DFT results

Calculations on tetragonal Ca1 Mn4 O5 in I-4 with r²SCAN+U yield a proportion of the positive part of the thermal expansion coefficient α at 300 K cancelled by phonons with Grüneisen parameter γ < 0, from r2SCAN with a Hubbard U correction of 72 % and a r2SCAN+U full-QHA orientation-averaged linear expansion coefficient α_L(300 K) of 1.8 ppm/°C.